Crystal & Space group & Case & Functional & Remark & Result \\
\hline
LiNbRuPb & F$\bar{4}$3m, cubic & - & PBEsol+DMFT & - & largest lasting magnetic moment of any d shell in the paramagnetic regime 0.046 Bohr magnetons; largest instantaneous d-electron local moment 1.728 Bohr magnetons \\
Cs$_{2}$TlCrF$_{6}$ & Fm$\bar{3}$m, cubic & - & PBEsol+DMFT & - & largest lasting magnetic moment of any d shell in the paramagnetic regime 2.934 Bohr magnetons; largest instantaneous d-electron local moment 3.020 Bohr magnetons \\
Nb$_{2}$CSe$_{2}$ & P$\bar{3}$m1, trigonal & - & PBEsol+DMFT & - & largest lasting magnetic moment of any d shell in the paramagnetic regime 0.071 Bohr magnetons; largest instantaneous d-electron local moment 1.670 Bohr magnetons; quasi-particle mass in units of the bare band mass 1.056 \\
Mo3VTe8 & Pmm2 & - & PBEsol+DMFT & - & largest lasting magnetic moment of any d shell in the paramagnetic regime 0.581 Bohr magnetons; largest instantaneous d-electron local moment 1.972 Bohr magnetons; quasi-particle mass in units of the bare band mass 1.399 \\
Co$_{3}$Si & P6$_{3}$/mmc, hexagonal & under uniaxial strain of +1% in the [0001] direction & PBEsol+DMFT & - & largest lasting magnetic moment of any d shell in the paramagnetic regime 0.284 Bohr magnetons; largest instantaneous d-electron local moment 1.437 Bohr magnetons; quasi-particle mass in units of the bare band mass 1.556 \\
FePd$_{4}$Pt$_{4}$ & C2/m, monoclinic & - & PBEsol+DMFT & - & largest lasting magnetic moment of any d shell in the paramagnetic regime 2.928 Bohr magnetons; largest instantaneous d-electron local moment 3.058 Bohr magnetons \\
YRu & Pm-3m & -2.25% uniaxial strain along [111] & PBEsol+DMFT & - & largest lasting magnetic moment of any d shell in the paramagnetic regime 0.108 Bohr magnetons; largest instantaneous d-electron local moment 1.436 Bohr magnetons; quasi-particle mass in units of the bare band mass 1.122 \\
Nb$_{3}$W$_{6}$Ta$_{2}$Mo & Immm, orthorhombic & - & PBEsol+DMFT & - & largest lasting magnetic moment of any d shell in the paramagnetic regime 0.072 Bohr magnetons; largest instantaneous d-electron local moment 1.730 Bohr magnetons; quasi-particle mass in units of the bare band mass 1.029 \\
AlTiO₃ & #62 & - & PBEsol+DMFT & - & largest lasting magnetic moment of any d shell in the paramagnetic regime 0.972 Bohr magnetons; largest instantaneous d-electron local moment 1.320 Bohr magnetons \\
MgIrRuMnC & Pmmm, orthorhombic & - & PBEsol+DMFT & not the ground state & largest lasting magnetic moment of any d shell in the paramagnetic regime 3.055 Bohr magnetons; largest instantaneous d-electron local moment 3.310 Bohr magnetons \\
LaRuSi$_{2}$ & Cmcm, orthorhombic & - & PBEsol+DMFT & - & largest lasting magnetic moment of any d shell in the paramagnetic regime 0.061 Bohr magnetons; largest instantaneous d-electron local moment 1.430 Bohr magnetons; quasi-particle mass in units of the bare band mass 1.052 \\
VMnFeGa & P$\bar{4}$3m, cubic & - & PBEsol+DMFT & - & largest lasting magnetic moment of any d shell in the paramagnetic regime 1.908 Bohr magnetons; largest instantaneous d-electron local moment 2.719 Bohr magnetons; quasi-particle mass in units of the bare band mass 2.548 \\